HSE06 run on hexagonal close-packed aluminum finished: computed band gap = 0.00 eV; vs measured: Al (Fm-3m): band gap = 0 eV (a metal, no gap)
rVV10 run on ZrW2S5Te (P3m1) finished: DOS within ~0.2 eV of E_F = 0.248 states/eV per atom, G_VRH = 26.45 GPa, modulus of elasticity (Hill average) = 67.69 GPa, elastic stiffness coefficient c11 = 160.2 GPa, elastic stiffness coefficient c12 = 57.55 GPa, elastic stiffness coefficient c13 = 13.93 GPa